Calculated properties

monoclinic AgSbS₂ (No. 13), (010) slab, 11.4 Å film | DFT (PBEsol) | γ_surf: 0.3 J m⁻²
tetragonal InAl₂P₂Sb (No. 119), (100) slab, 4.1 Å film | LAK (remark: doubtful: it includes the strain energy of another functional's geometry) | γ_surf: 0.6 J m⁻²